Crystal & Symmetry & System & Method & Result \\
\hline
TiCuZnCd & Pmmm & on the lattice of TiCuZnAl & rSCAN & density of states within about 0.2 eV of the Fermi level 0.998 states/eV per atom; mean Fermi velocity 3.281 10⁵ m/s \\
WSi$_5$C$_6$ & P3m1 & - & vdW-DF3-opt1 & volume 10.9 Å³ per atom \\
InLaSe$_2$ & P2$_1$ & - & DFT-r2SCAN & density 6.214 g/cm³; mean distance to the nearest neighbour 2.865 Å; lattice constant a 4.130 Å; lattice constant b 7.246 Å; lattice constant c 7.636 Å; β of the conventional cell 105.7 ° \\
Zr3Ti3C4 & C2 & - & r²SCAN+D3(BJ)-ATM & formation energy -0.73 eV per atom \\
ordered Cd$_{0.5}$Mg$_{0.5}$S$_{0.75}$Se$_{0.25}$ & Pmm2 & at p = 3 GPa & optPBE-vdW & calculated band gap 1.85 eV \\
Al$_2$Ag$_2$Mg & C2/m & at p = 1.5 GPa & r²SCAN+rVV10 & calculated band gap 0.00 eV \\
ZrKF$_5$ & Immm & - & PET-MAD-S 1.6 (machine-learned potential) & formation energy -3.79 eV per atom \\
Ca2Zr3O8 & C2/m & - & DFT-HSE06 & bulk modulus 121 GPa \\